First-principles data

tetragonal HfTiO4 (space group I41/a) was studied in HSE06, where its theoretical energy band gap equals 4.91 eV. As measured, HfTiO4 (orthorhombic, Pbcn) has an optical gap of 3.42 eV (film, as deposited, indirect allowed transition, XPS Hf:Ti 0.48:0.52, optical absorption).
rhombohedral Ge7Si3 (space group R3m) (-3% biaxial strain in the (0001) plane) was studied in PBEsol, where its volume equals 21.0 Å^3/atom.
Within r2SCAN+rVV10, hexagonal ZrTiN2 (space group P-6m2) is found to have a volume of 10.8 Å^3/atom.
Within LDA+SOC, cubic Al4SbAs3 (space group P-43m) (+0.75% biaxial strain in the (001) plane) is found to have a strain energy per atom of 0.849 meV per atom and an average in-plane stress (σxx + σyy)/2 (tensile > 0) of 0.756 GPa.
Within PBEsol, tetragonal Cu2GaBS4 (space group I-4) is found to have a hole conductivity effective mass (directional harmonic mean) of 0.827 m_0.
Within PBEsol, trigonal BaSrZnAs2 (space group P3m1) is found to have a volume of 28.5 Å^3/atom.
monoclinic Ni4Si3Ge (space group Pm) (+2% uniaxial strain along [100]) was studied in PBE, where its strain energy per atom equals 2.580 meV per atom and its stress along the uniaxial loading direction (positive for tension) equals 2.917 GPa.
trigonal Ge2Sn9C (space group P3m1) was studied in PBEsol, where its E_f equals 0.32 eV atom⁻¹.
Within MEAM (force field), tetragonal Mn2FeCo (space group P4mm) (-1.5% biaxial strain in the (110) plane) is found to have a volume of 11.6 Å^3/atom.
Ta2Nb2WC5 (space group R-3m) was studied in PBE (remark: doubtful: it includes the strain energy of another functional's geometry), where its E_f equals -0.49 eV atom⁻¹.
Within PBE, Ti2ZrMoC4 (space group C2/m) (+0.75% biaxial strain in the (001) plane) is found to have a D(E) averaged from about 0.2 eV below to about 0.2 eV above EF of 0.348 states/eV per atom.
orthorhombic MgZnSSe (space group Pmm2) (+2% uniaxial strain along [001], other dimensions held) was studied in GLLB-SC, where its hole conductivity effective mass (directional harmonic mean) equals 0.507 m_0.
Within PBEsol, tetragonal MoAs (space group I41md) is found to have a bulk modulus B of 205 GPa.
Within rev-vdW-DF2, tetragonal MgCdGe2O4 (space group P4mm) is found to have a volume of 15.0 Å^3/atom.
orthorhombic PrGdS3 (space group Cmcm) was studied in PBE+U (remark: 4f levels left out), where its theoretical E_CBM − E_VBM over the mesh k-points only (may exceed the true Eg, taken as 0 if below 0.1 eV) equals 0.65 eV.
monoclinic HfTi2VSi8 (space group Pm) was studied in PET-OMAD-S (machine-learned potential), where its E_f equals -0.59 eV atom⁻¹.
orthorhombic MgBi2 (space group Cmcm) was studied in PBEsol, where its D(E) averaged from about 0.2 eV below to about 0.2 eV above EF equals 0.529 states/eV per atom.
Within PBE, orthorhombic Sr2ZnS3 (space group Pnma) (-1.2% biaxial strain in the (001) plane) is found to have a CBM effective mass of 0.48 m_0.
Within PBEsol, tetragonal Hf2TiSiO8 (space group I-4m2) is found to have a CBM effective mass of 1.70 m_0.
antiperovskite AlCo3C (on the lattice of MgCo3C) was studied in MACE-MPA-0 (machine-learned potential), where its bulk modulus B equals 184 GPa.
Within PBEsol, tetragonal BaCaHf2O6 (space group I-42m) is found to have a CBM effective mass of 0.95 m_0.
Within r2SCAN, trigonal Mg3Cd3SeTe5 (space group P3m1) (+1.2% biaxial strain in the (10-10) plane) is found to have a volume of 33.7 Å^3/atom.
trigonal GaAl3B2N6 (space group P3m1) was studied in PET-MAD-S 1.6 (machine-learned potential), where its lowest ω_opt(Γ) (< 0 if imaginary) equals 104.8 cm-1.
trigonal In8Se5S3 (space group P3m1) was studied in MACE-MPA-0+D3(BJ) (machine-learned potential), where its E_f equals -0.54 eV atom⁻¹.